First-principles data

Calculations on the reaction SnH4(g) + H* → SnH3* + H2(g) (exchange with a surface group; the two bonds swap partners) at a surface Si atom that is rebonded to a step on H-covered Si(001)-2×1 with rebonded SB steps (periodic surface cell, 4.73 nm²) with RPBE//r²SCAN+rVV10 (remark: not checked against measurements; a lower path may exist) yield an activation barrier from the adsorbed state of 2.10 eV, an E_TS − E(separated reactants) of 2.25 eV, a reverse barrier height with respect to the products in their adsorbed state of 2.49 eV and an overall energy barrier including desorption (largest rise from any state to a later one) of 2.25 eV. With ωB97M-V//ωB97X-D3(BJ), we obtain for the gas-phase protolysis Ir(MeCp)(chd) + N2H4 → Ir(NH2NH)(chd) + MeCpH (MeCpH: 1-methylcyclopentadiene, chd: 1,3-cyclohexadiene) (remark: this method missed its lab check on activation energies; the saddle lies below the separated products) an enthalpy of the singlet transition state relative to the separated reactants at 298 K of 153.2 kJ mol⁻¹. Calculations on the [Pb(C6H4N3)(H2O)5]⁺ cation in water (roughly pentagonal pyramidal, singlet, ligand bound by 1 ring N; ligand, in any protonation state: benzotriazole) with B3LYP-D4/C-PCM with no outer waters yield a largest harmonic wavenumber of 3818 cm-1. Calculations on gaseous SnCl2(NMe2)⁻ (singlet, anion of: dichloro(dimethylamido)tin) with ωB97X-D3(BJ) yield an E_ZPE of 2.265 eV.